{"compound": "trigonal Ir-Ag-Cu-Al compound IrAgCu2Al4", "space_group": "P3m1", "system": "neutral aluminum-on-silver antisite (Al_Ag), 32-atom cell, chemical potentials of the pure elements", "method": "r2SCAN+SOC", "defect formation energy [eV]": -0.11}
{"compound": "hexagonal calcium palladium copper phosphide (Ca2PdCuP2)", "space_group": "P-6m2", "system": "neutral oxygen at an interstitial site (O_i), 24-atom cell, chemical potentials of the pure elements", "method": "r2SCAN", "defect formation energy [eV]": -2.81}
{"compound": "tetragonal Ta-Ru-Zn compound Ta4Ru5Zn", "space_group": "P4/mmm", "system": "neutral hydrogen at an interstitial site (H_i), 40-atom cell, chemical potentials of the pure elements", "method": "PET-MAD-S 1.6 (machine-learned potential)", "defect formation energy [eV]": 0.49}
{"compound": "orthorhombic Ca-Cu-Zn compound Ca4Cu3Zn", "space_group": "Pmm2", "system": "neutral vacant zinc site (Va_Zn), 32-atom cell, chemical potentials of the pure elements", "method": "rev-vdW-DF2", "remark": "doubtful: it includes the strain energy of another functional's geometry", "defect formation energy [eV]": 0.93}
{"compound": "Ruddlesden-Popper Al2Gd2SrO7", "system": "neutral gadolinium-on-strontium antisite (Gd_Sr), 48-atom cell, chemical potentials of the pure elements", "method": "r2SCAN", "defect formation energy [eV]": 0.95}
{"compound": "Y6In2NO", "space_group": "Fm-3m", "system": "neutral O vacancy, 40-atom cell, from the pure elements", "method": "HSE06", "remark": "doubtful: it includes the strain energy of another functional's geometry", "defect formation energy [eV]": 6.68}
{"compound": "Ga3AlAs2Sb2", "space_group": "Pm", "system": "neutral Sb interstitial, 32-atom cell, from the pure elements", "method": "SCAN+rVV10", "remark": "doubtful: it includes the strain energy of another functional's geometry", "defect formation energy [eV]": 2.83}
{"compound": "tetragonal Ta-Mo compound TaMo", "space_group": "P4/nmm", "system": "neutral oxygen at an interstitial site (O_i), supercell of 32 atoms, under tantalum-rich conditions", "method": "mBEEF", "remark": "doubtful: it includes the strain energy of another functional's geometry", "defect formation energy [eV]": -1.82}
{"compound": "V5RuGa2", "space_group": "P-4m2", "system": "neutral O interstitial, 32-atom cell, from the pure elements", "method": "r2SCAN", "defect formation energy [eV]": -2.46}
{"compound": "tetragonal La-Sc-Pt-Ga compound La2ScPt4Ga3", "space_group": "P-4m2", "system": "neutral vacant platinum site (Va_Pt) (site 2 of 3), 30-atom cell, chemical potentials of the pure elements", "method": "r2SCAN", "defect formation energy [eV]": 1.93}
{"compound": "triclinic Ba-Pt-Zn compound Ba3Pt4Zn7", "space_group": "P-1", "system": "neutral native zinc interstitial (Zn_i), 28-atom cell, chemical potentials of the pure elements", "method": "r2SCAN", "defect formation energy [eV]": 0.53}
{"compound": "tetragonal barium calcium titanium hydride (BaCa2Ti2H14)", "space_group": "I4/mmm", "system": "neutral vacant hydrogen site (Va_H) (2-fold site), 38-atom cell, chemical potentials of the pure elements", "method": "AM05", "remark": "doubtful: it includes the strain energy of another functional's geometry", "defect formation energy [eV]": 0.85}
{"compound": "monoclinic CoLi2GeS4", "space_group": "Pc", "system": "neutral lithium-on-germanium antisite (Li_Ge), 32-atom cell, chemical potentials of the pure elements", "method": "SOGGA", "remark": "doubtful: it includes the strain energy of another functional's geometry", "defect formation energy [eV]": 1.43}
{"compound": "tetragonal lanthanum gallium oxide (La3GaO)", "space_group": "P4/mmm", "system": "neutral native gallium interstitial (Ga_i), 25-atom cell, chemical potentials of the pure elements", "method": "LDA", "remark": "doubtful: it includes the strain energy of another functional's geometry", "defect formation energy [eV]": 0.16}
{"compound": "rhombohedral calcium thorium iodide (CaThI6)", "space_group": "R-3", "system": "neutral native calcium interstitial (Ca_i), 32-atom cell, chemical potentials of the pure elements", "method": "r2SCAN", "defect formation energy [eV]": -0.45}
{"compound": "rhombohedral platinum aluminum silicide (PtAl4Si)", "space_group": "R-3m", "system": "neutral vacant platinum site (Va_Pt), 24-atom cell, chemical potentials of the pure elements", "method": "r2SCAN+SOC", "defect formation energy [eV]": 4.42}
{"compound": "Sr2Rh4CuSb3", "space_group": "P-4m2", "system": "neutral Rh vacancy (site 3 of 3), 30-atom cell, from the pure elements", "method": "PBEsol", "defect formation energy [eV]": 0.49}
{"compound": "rhombohedral In6NP4As", "space_group": "R3", "system": "neutral vacant indium site (Va_In) (site 4 of 4), 24-atom cell, chemical potentials of the pure elements", "method": "r2SCAN+rVV10", "defect formation energy [eV]": 4.64}
{"compound": "rhombohedral lithium iridium fluoride (LiIrF6)", "space_group": "R-3", "system": "neutral lithium-on-iridium antisite (Li_Ir), 32-atom cell, chemical potentials of the pure elements", "method": "SevenNet-l3i5 (machine-learned potential)", "defect formation energy [eV]": 5.03}
{"compound": "magnesium tin oxide (MgSn3O4)", "system": "neutral vacant magnesium site (Va_Mg) in a sheet, 32-atom cell, chemical potentials of the pure elements", "method": "HSE06", "defect formation energy [eV]": 4.96}
{"compound": "monoclinic Al2GeSiO7", "space_group": "Cc", "system": "neutral vacant oxygen site (Va_O) (site 3 of 7), 44-atom cell, chemical potentials of the pure elements", "method": "r2SCAN", "defect formation energy [eV]": 6.75}
{"compound": "trigonal hafnium tantalum selenide (Hf4TaSe10)", "space_group": "P-3m1", "system": "neutral fluorine at an interstitial site (F_i), 45-atom cell, chemical potentials of the pure elements", "method": "SevenNet-l3i5 (machine-learned potential)", "remark": "doubtful: it includes the strain energy of another functional's geometry", "defect formation energy [eV]": -1.88}
{"compound": "Y5Ni2Bi", "space_group": "Fmmm", "system": "neutral Bi vacancy, 32-atom cell, from the pure elements", "method": "PBEsol", "defect formation energy [eV]": 3.05}
{"compound": "VSe2 (vanadium diselenide)", "system": "neutral vanadium-on-selenium antisite in a sheet, supercell of 36 atoms, under vanadium-rich conditions", "method": "optPBE-vdW", "remark": "doubtful: it includes the strain energy of another functional's geometry", "defect formation energy [eV]": 2.00}